Calculated properties

Formula	Space group	Theory	Mean electron mass [electron masses]
YSc2InN4	P2/m	PBE	0.29